Simulation summary

Within HISS+SOC, the (100) surface of tetragonal BaBiCdF [P4/nmm] (9.3 Å film) is found to have a calculated band gap of 0.76 eV.
Cs4MgP2 [R-3m] was studied in MN15-L (remark: doubtful: the gap is so narrow that the bands may be inverted), where its hole mass (harmonic mean over directions) equals 1.712 m_e.
monoclinic CoNiW [C2] was studied in r2SCAN+rVV10, where its density of states within about 0.4 eV of the Fermi level equals 0.876 states/eV per atom.
A neutral Mn vacancy in cubic Co$_{2}$MnTa [Fm$\bar{3}$m] (32-atom cell, from the pure elements) was studied in r2SCAN, where its formation energy equals 3.44 eV.
Within HSE06, the (10$\bar{1}$0) surface of trigonal Co$_{8}$FeNi$_{3}$ [P$\bar{3}$1m] (3.7 Å film) is found to have a net magnetic moment of 1.85 μB per atom.
Within HSE12, a P-for-Ga substitution (6-fold site) in β-gallium sesquioxide (1 in 16) (remark: doubtful) is found to have a calculated widest gap near the Fermi level of 2.658 eV. In experiments on undoped Ga2O3 (C2/m), the band gap is 4.66 eV.
monoclinic CoNiW$_{2}$ [C2/m] was studied in MACE-MPA-0 (machine-learned potential) (remark: without LO-TO splitting), where its highest zone-center phonon frequency equals 190 cm⁻¹.
A Sn-for-As substitution (site 6 of 6) in trigonal Al$_{3}$As$_{6}$B$_{2}$Ga [P3m1] (1 in 18) was studied in r2SCAN, where its substitution energy equals 2.16 eV.
Within PBEsol+DMFT, tetragonal AlRu$_{4}$Ti$_{3}$ [I4/mmm] is found to have a largest lasting moment of a d shell in the paramagnet of 0.037 μB, a largest instantaneous moment of a d shell of 1.543 μB and a mass enhancement of the quasiparticles of 1.098.
Within HSE12s, a Ga-for-Sn substitution (site 4 of 6) in trigonal AuCuInSn$_{3}$ [P3m1] (1 in 18) is found to have a density of states within about 0.4 eV of the Fermi level of 0.339 states/eV per atom.
Within PBEsol, the (001) surface of monoclinic Tl$_{2}$CO$_{3}$ (dithallium carbonate) [C2/m] (12.8 Å film) is found to have a surface energy of 0.11 J/m².
The (110) surface of tetragonal Au$_{4}$Mn$_{3}$ [I4/mmm] (4.7 Å film) was studied in PET-OMat-S (machine-learned potential) (remark: not the ground state), where its surface energy equals 0.81 J/m².